Hf2V3Co (space group No. 166) (under an applied pressure of 15 GPa) was studied in SCAN+rVV10, where its electronic density of states near the Fermi level (within about 0.2 eV) equals 0.745 states/eV per atom.

Ti3Fe4Sn (space group No. 123) (keeping the Ti3Fe4Ga lattice) was studied in mBEEF, where its electronic density of states near the Fermi level (within about 0.2 eV) equals 0.145 states/eV per atom.

NbSnS2Se2 (space group No. 164) was studied in rev-vdW-DF2, where its electronic density of states near the Fermi level (within about 0.2 eV) equals 0.378 states/eV per atom.

Within GFN1-xTB (tight binding), Zr4PSe5 (space group C2/m) (+0.8% biaxial strain in the (001) plane) is found to have an electronic density of states near the Fermi level (within about 0.2 eV) of 3.675 states/eV per atom, an energy relative to the unstrained structure of 0.827 meV per atom and a ⟨σ_∥⟩ (tension positive) of 0.419 GPa.

Within SOGGA, CoIn4Cu5 (space group No. 156) (keeping the CoAg4Cu5 lattice) is found to have an electronic density of states near the Fermi level (within about 0.2 eV) of 0.513 states/eV per atom and a maximum local spin moment of 1.156 μ_B.

Hf2Zr2NbN5 (space group R-3m) was studied in DFT (r2SCAN) (remark: doubtful), where its electronic density of states near the Fermi level (within about 0.2 eV) equals 0.367 states/eV per atom.

Within MS-PBEl, Ni3B2 (space group No. 71) ([001] axis strained uniaxially by -1%) is found to have an electronic density of states near the Fermi level (within about 0.2 eV) of 0.372 states/eV per atom.

ScCr4C4 (space group No. 87) was studied in WC, where its electronic density of states near the Fermi level (within about 0.2 eV) equals 0.782 states/eV per atom.

Within DFT (r2SCAN), LaZrPd2Ge2 (space group No. 164) is found to have an electronic density of states near the Fermi level (within about 0.2 eV) of 0.452 states/eV per atom.

BaPtGe2 (space group R-3m) was studied in rSCAN, where its electronic density of states near the Fermi level (within about 0.2 eV) equals 0.352 states/eV per atom and its average band velocity magnitude at E_F equals 6.281 10⁵ m/s.

Ti2VS3Se3 (space group No. 8) was studied in r2SCAN+D3(BJ), where its electronic density of states near the Fermi level (within about 0.2 eV) equals 0.296 states/eV per atom, its spin polarization P close to the Fermi level equals 62.09 % and its maximum local spin moment equals 1.116 μ_B.

Fe7Ni (space group No. 65) (+1.2% biaxial strain parallel to (001)) was studied in vdW-DF-C09, where its electronic density of states near the Fermi level (within about 0.2 eV) equals 1.007 states/eV per atom, its spin polarization P close to the Fermi level equals 18.49 % and its maximum local spin moment equals 2.380 μ_B.

SnPd2Te3Se3 (space group No. 156) was studied in HSE06+D3(BJ), where its electronic density of states near the Fermi level (within about 0.2 eV) equals 0.378 states/eV per atom.

Au5Zn3 (space group No. 123) (+1.5% biaxial strain parallel to (001)) was studied in DFT (r2SCAN), where its electronic density of states near the Fermi level (within about 0.2 eV) equals 0.228 states/eV per atom, its energy relative to the unstrained structure equals 1.950 meV per atom and its ⟨σ_∥⟩ (tension positive) equals 1.555 GPa.

MnPtCoAl (space group No. 216) was studied in OFR2, where its electronic density of states near the Fermi level (within about 0.2 eV) equals 0.205 states/eV per atom, its average band velocity magnitude at E_F equals 7.793 10⁵ m/s, its spin polarization P close to the Fermi level equals 98.16 % and its maximum local spin moment equals 3.459 μ_B.

Within PBEsol+SOC, IrCo8 (space group No. 139) is found to have an electronic density of states near the Fermi level (within about 0.2 eV) of 1.306 states/eV per atom, a maximum local spin moment of 1.593 μ_B and a maximum absolute site-resolved orbital moment m_orb of 0.076 μ_B.

VHf2SSe5 (space group No. 8) was studied in MS-PBEl, where its electronic density of states near the Fermi level (within about 0.2 eV) equals 0.280 states/eV per atom, its spin polarization P close to the Fermi level equals 68.28 % and its maximum local spin moment equals 1.340 μ_B.

MnFe5GeGa (space group No. 38) ([010] axis strained uniaxially by +1%) was studied in hybrid DFT (HSE06), where its electronic density of states near the Fermi level (within about 0.2 eV) equals 0.317 states/eV per atom, its spin polarization P close to the Fermi level equals -17.02 % and its maximum local spin moment equals 4.005 μ_B.

Sc4AuAg2Al (space group No. 166) was studied in DFT (r2SCAN), where its electronic density of states near the Fermi level (within about 0.2 eV) equals 0.719 states/eV per atom, its Voigt–Reuss–Hill shear modulus equals 36.68 GPa, its Hill-averaged Young's modulus equals 97.32 GPa, its elastic stiffness coefficient c11 equals 154.6 GPa, its elastic stiffness coefficient c12 equals 71.79 GPa and its elastic stiffness coefficient c13 equals 54.13 GPa.

CuGa2Te4 (space group No. 121) (initially I-42m) was studied in r2SCAN+SOC, where its electronic density of states near the Fermi level (within about 0.2 eV) equals 0.461 states/eV per atom and its total energy with respect to the Fmm2 structure equals -0.94 meV per atom.

GeSe (space group No. 194) (-1.2% biaxial strain parallel to (10-10)) was studied in hybrid DFT (HSE06), where its electronic density of states near the Fermi level (within about 0.2 eV) equals 0.039 states/eV per atom, its energy relative to the unstrained structure equals 2.331 meV per atom and its ⟨σ_∥⟩ (tension positive) equals -1.406 GPa.

Within rev-vdW-DF2, TiSSe (space group No. 8) (keeping the VSSe lattice) is found to have an electronic density of states near the Fermi level (within about 0.2 eV) of 0.364 states/eV per atom.

Within DFT (r2SCAN), Sc5RhPd4 (space group No. 123) (+2% biaxial strain parallel to (100)) is found to have an electronic density of states near the Fermi level (within about 0.2 eV) of 0.593 states/eV per atom and a ⟨σ_∥⟩ (tension positive) of 3.717 GPa.

WC-type ZrTe ([11-20] axis strained uniaxially by -2.4%) was studied in DFT-PBEsol, where its electronic density of states near the Fermi level (within about 0.2 eV) equals 0.142 states/eV per atom, its energy relative to the unstrained structure equals 4.383 meV per atom and its stress along the uniaxial loading direction (positive for tension) equals -2.641 GPa.